DFT results

## InAs [#216], (111) face, relaxed 1×1 slab with In and As terminations, thickness 21.2 Å, interlayer spacing at the cut 2.65 Å, As-terminated surface, In at a depth of 0.83 Å from the outermost atom
r2SCAN results
remark: may depend on the slab's thickness
vertical shift from the bulk lattice site (positive towards the vacuum): 0.05 angstrom
lateral displacement relative to the bulk-terminated position: 0.00 angstrom
Bader charge: 0.79 e
minimum In-As distance: 2.628 angstrom
local magnetic moment: 0.00 μB

## BaF2 [Fm-3m], (100) surface, fluorite-type structure, 15.5 Å slab, relaxed in the 1×1 cell, a cut that shares one atomic plane's atoms between the two sides, with F outermost on both sides, for the Ba atom 1.00 Å below the outermost atom
r2SCAN results
vertical shift from the bulk lattice site (positive towards the vacuum): 0.00 angstrom
lateral displacement relative to the bulk-terminated position: 0.11 angstrom
Bader charge: 1.71 e
minimum Ba-F distance: 2.551 angstrom

## Ta [#229], kink in a step parallel to the [1-11] direction on the (110) facet, non-reconstructed (13 11 -4) vicinal model, 9.5 Å between kinks, 9.6 Å terraces, Ta site with CN = 11 for r_cut = 3.41 Å
PBEsol results
atomic shift from the bulk-truncated position perpendicular to the vicinal plane (positive toward the vacuum): -0.02 angstrom
average change from bulk in the lengths of bonds to neighboring atoms: -0.8 %
centre of the occupied d band (εd − EF): -1.60 eV

## TiC [#225], (211) face, 15.9 Å slab, relaxed in the 1×1 cell, a cut that shares one atomic plane's atoms between the two sides, with C outermost on one side and Ti on the other, on the side cut with Ti outermost, for the C atom 1.54 Å below the outermost atom
r2SCAN results
remark: may depend on the slab's thickness; r2SCAN probably overstates the clean faces' magnetism; the clean faces are a reconstruction, which may need heat to form
vertical shift from the bulk lattice site (positive towards the vacuum): 0.06 angstrom
lateral displacement relative to the bulk-terminated position: 0.01 angstrom
Bader charge: -2.00 e
minimum C-Ti distance: 2.055 angstrom
local magnetic moment: 0.05 μB